clean Al(111) + 10.9 F/nm², recoil ejection of AlF from the surface, AlF launched as a whole along the outward normal, its Al having 4 bonds to surface F and lying 1.55 Å below the outermost atom, 0.83 nm² surface cell, T = 0 K by r2SCAN molecular dynamics (remark: not checked against measurements) => outward kinetic energy left to the AlF2 once it has escaped (estimated after a recoil of 8.323 eV) 0.24 eV, outward kinetic energy left to the AlF2 once it has escaped (estimated after a recoil of 8.745 eV) 0.70 eV, outward kinetic energy left to the AlF2 once it has escaped (estimated after a recoil of 9.654 eV) 1.52 eV, outward kinetic energy left to the AlF2 once it has escaped (estimated after a recoil of 11.2 eV) 2.14 eV